DFT results

r²SCAN gives a neutral vacancy on the Te sublattice (VTe) (4-fold site) in orthorhombic CdCsLaTe3 in Cmcm (36-atom cell, from the pure elements) a formation energy of 2.89 eV.